Calculated properties

Calculations on the (211) surface of Pm2YSi2 (space group P4/mbm) with r²SCAN yield a work function of 3.22 eV.
Calculations on the (210) surface of HfZrN2 (space group P4/mmm) with GGA-PBEsol yield a work function of 2.53 eV.
With r²SCAN, we obtain for the (101) surface of Mn4FeCo3 (space group Immm) a work function of 3.78 eV.
With r2SCAN+rVV10, we obtain for the (101) Cu₃SiTe₄ surface (space group I4̄2m, no. 121) a work function of 5.08 eV.